crystal; symmetry; theory; result
NiOsB; Pnma; DFT-r2SCAN; "crystal density 14.41 g/cm3; formation energy ΔE_cp relative to the most competing phases 148 meV atom⁻¹; atomisation energy per atom 6.41 eV per atom; density of states at the Fermi energy 0.52 per eV per atom"
tetragonal CrSeF; I4_1md; DFT-PBE; "crystal density 4.38 g/cm3; formation energy ΔE_cp relative to the most competing phases 126 meV atom⁻¹; atomisation energy per atom 3.98 eV per atom"